| Compound | Symmetry | System | Theory | Remark | Result | experimental value |
|---|---|---|---|---|---|---|
| ZrSeTe | - | atomically thin sheet | PW91 | - | computed band-gap energy 0.0 eV | - |
| W2MoCrN4 | P3m1 | biaxially strained by +2% in the (10-10) plane, cell otherwise fixed | SevenNet-0 (machine-learned potential) | - | elastic strain energy 20.58 meV atom⁻¹; average in-plane stress (tensile positive) 15.80 GPa | - |
| Mo | Im-3m | - | PBE | - | elastic stiffness constant C44 102.8 GPa; Poisson's ratio (Voigt–Reuss–Hill average) 0.299; longitudinal sound velocity vl (polycrystalline) 6.455 km/s; transverse wave speed cT in a polycrystalline solid 3.457 km/s; θD from elastic constants 458.4 K | C44 = 109 GPa (single crystal, 293 K), Poisson's ratio = 0.307, longitudinal speed of sound = 6.552 km/s (cubic, 0 K), transverse speed of sound = 3.48 km/s, Debye temperature = 450 K (bcc) |
| CuAu-ordered Al0.5Ga0.5N | P-4m2 | -2% isotropic strain within the (001) plane | PBEsol+D3 | - | computed band-gap energy 3.0 eV | - |
| luzonite-type Ga0.75In0.25N | - | - | PBE | - | formation energy per atom -0.4 eV atom⁻¹ | - |
| CPb2O6 | C2 | - | LDA | doubtful: it includes the strain energy of another functional's geometry | formation energy per atom -1.2 eV atom⁻¹ | - |
| RuNi | P2/m | - | PBE | - | density of electronic states g(E) within roughly 0.2 eV on either side of the Fermi level 1.484 states/eV per atom | - |
| AsTe | Fm-3m | biaxially strained by +1% in the (001) plane, cell otherwise fixed | PBEsol | - | density of electronic states g(E) within roughly 0.2 eV on either side of the Fermi level 0.536 states/eV per atom; average Fermi velocity 14.87 10⁵ m/s; elastic strain energy 2.643 meV atom⁻¹; average in-plane stress (tensile positive) 1.733 GPa | - |
| Sb4S4BrI3 | Pm | - | PET-OMat-S+D3(BJ) (machine-learned potential) | - | bulk modulus B 22 GPa | - |
| Be2Cr | Fd-3m | 9 GPa | SevenNet-l3i5 (machine-learned potential) | - | cell volume per atom 8 Å³/atom | - |
| Sr2ScTaO6 | C2/c | - | r2SCAN+D3(BJ) | doubtful | directionally averaged hole effective mass (harmonic mean) 1.962 m_e | - |
| TiTaB2 | R-3m | - | PBE | - | computed band-gap energy 0.0 eV | - |
| LuBiAl2O6 | Fm-3m | - | PBEsol | - | bulk modulus B 213 GPa | - |
| Ir2Cu3Al3 | C2/m | - | PBEsol | - | cell volume per atom 13 Å³/atom | - |
| NiPO3 | - | atomically thin sheet | r2SCAN | not the ground state | magnetization M 0.4 μB/atom | - |
| In2Ga3N2As3 | Imm2 | -0.5% uniaxial strain along [100] | r2SCAN+D3(BJ) | - | elastic strain energy 0.220 meV atom⁻¹; applied uniaxial stress (σ > 0 for tension) -0.646 GPa | - |